Simulation summary

* Bi3SbTe6, two-dimensional (2D) nanosheet: GGA-PBE ionization potential 5.3 eV
* SnSi5 (11-20) (#156), 4.0 Å film with H-terminated surfaces: GGA-PBE CBM depth below vacuum 3.0 eV
* ScTaO4 (100) (#65), 6.7 Å thick: GGA-PBE ionization potential 7.0 eV
* SnBiSbTe4 (#12), neutral vacancy on the bismuth sublattice, 42-atom cell, chemical potentials of the pure elements: rVV10 (remark: doubtful) defect formation enthalpy ΔHf 1.9 eV
* tetra-auricupride (AuCu), (110) surface plane, 8.0 Å thick: GGA-PBE (remark: doubtful: it includes the strain energy of another functional's geometry) E_surf 1.1 J/m^2
* In2PSb (#115), tin-on-antimony substitution, on 1 of 8 sublattice sites: GGA-PBEsol substitution energy 0.8 eV
* Al5InAs6 (#157): GGA-PBEsol cell volume per atom 24 Å3/atom
* Al3P2As (11-20) (#156), 9.8 Å thick: TPSS CBM depth below vacuum 4.7 eV
* LaLu2YO6 (#6): r²SCAN (remark: doubtful) me* 0.68 m_0
* TiIrSi2 (#11), neutral iridium on the silicon site (6-fold site), 32-atom supercell: GGA-PBEsol D(E) averaged from about 0.4 eV below to about 0.4 eV above EF 0.546 states/eV per atom
* Co3Ir6Ag2Cu (#6): GGA-PBE D(E) averaged from about 0.4 eV below to about 0.4 eV above EF 1.151 states/eV per atom, spin polarization near the Fermi level -0.44 %, highest spin moment of any atom 1.403 μB
* WSSe (R3m): PBE+D3(BJ) cell length a 3.220 Å, c 18.55 Å, crystallographic density Dx 8.820 g cm⁻³, mean NN distance 2.452 Å, mean spacing of neighbouring layers 6.184 Å